Calculated properties

* barium copper antimonide (BaCuSb) (space group P6_3/mmc, #194), (10-12) surface plane, top layer CuSb, then 2 Ba: r2SCAN+rVV10 E_surf 0.77 J m⁻²
* Fe6GaAl (space group P4/mmm), (112) surface, ending in Fe6GaAl over Fe6GaAl: r²SCAN E_surf 2.09 J m⁻²
* SrPdSb2 (space group Cmcm), (001) surface, ending in SrPdSb2 over SrPdSb2: r2SCAN+rVV10 E_surf 0.67 J m⁻²
* YCuSb2 (space group P4/nmm), (001) surface, ending in half a plane of Sb over Y: r²SCAN E_surf 0.69 J m⁻²
* Cu2CdSiSe4 (space group Pmn21), (120) surface, ending in CuSe over CdSe and Se: r²SCAN E_surf 0.24 J m⁻²
* SrGe2B2O8 (001) surface (space group Pnma, #62), top layer Ge2O2, then O: r²SCAN E_surf 0.79 J m⁻²
* zirconium nickel indium antimonide (Zr2Ni2InSb) (space group I-42d, #122), (001) surface plane, top layer half a layer of Ni, then Zr2InSb: r²SCAN E_surf 1.92 J m⁻²
* Ba2Ag2CoO2Se2 (space group I4/mmm), (105) surface, ending in half a plane of O over Ag: r²SCAN E_surf 0.46 J m⁻²
* Sr3Zn3In (space group Cmcm), (001) surface, ending in half a plane of SrZn over Sr: r²SCAN E_surf 0.73 J m⁻²
* LaMgRh intermetallic (space group Pnma, #62), (001) surface plane, top layer La, then Rh: r²SCAN E_surf 1.02 J m⁻²
* ilmenite-type MgTiO3 (0001) surface, top layer Mg, then 3 O: r²SCAN E_surf 1.21 J m⁻²
* TaPtAl intermetallic (space group F-43m, #216), (110) surface plane, top layer TaPtAl, then TaPtAl: r²SCAN E_surf 2.59 J m⁻²
* lanthanum ruthenium germanide (LaRu2Ge2) (space group I4/mmm, #139), (103) surface plane, top layer Ru, then Ge: r²SCAN E_surf 1.45 J m⁻²
* yttrium iron boride (YFe2B2) (space group I4/mmm, #139), (101) surface plane, top layer half a layer of Y, then Fe: r²SCAN E_surf 2.62 J m⁻²
* YPt2 intermetallic (space group Fd-3m, #227), (111) surface plane, top layer half a layer of Pt, then Y: r²SCAN E_surf 1.74 J m⁻²
* δ-GeS2 (101) surface, top layer S, then Ge, S, S, GeS and S: r2SCAN+rVV10 E_surf 0.57 J m⁻²
* chromium fluoride (CrF5) (space group Pbcm, #57), (100) surface plane, top layer F, then F and Cr: r2SCAN+U+rVV10 E_surf 0.11 J m⁻²
* LaVO4 (space group P21/c), (102) surface, ending in 2 O (out of LaVO4) over LaVO2 (out of LaVO4) and LaVO4: r²SCAN E_surf 0.77 J m⁻²
* SrCr2(P2O7)2 (001) surface (space group P-1, #2), top layer half a layer of SrCr, then O: r2SCAN+U E_surf 1.33 J m⁻²
* magnesium niobium oxide (MgNb2O4) (space group Pbcm, #57), (010) surface plane, top layer half a layer of Mg, then 2 O: r²SCAN E_surf 1.52 J m⁻²
* layered perovskite Sr2TiO4 (101) surface, top layer half a layer of O, then Sr: r²SCAN E_surf 1.16 J m⁻²
* AgInO(SO4) (space group C2/c, #15), (110) surface plane, top layer O, then AgOS: r²SCAN E_surf 0.52 J m⁻²
* SeO2 (201) surface (space group P4_2/mbc, #135), top layer O, then Se: r2SCAN+rVV10 E_surf 0.38 J m⁻²
* PtB2S4O16 (100) surface (space group P-1, #2), top layer O, then SO2: r2SCAN+rVV10 E_surf 0.12 J m⁻²